{"formula": "Mo2Re2S5Te3", "sg": "Pm, monoclinic", "case": "As at the S position (site 4 of 5), sublattice concentration 1/10", "xc": "MGGAC", "DOS near EF (about ±0.4 eV) [states/eV per atom]": 0.386}
{"formula": "Y3NiIn3Sn2", "sg": "P-62m", "case": "(10-10) surface, 19.5 Å film", "xc": "mBEEF", "computed band gap Eg [eV]": 0.00}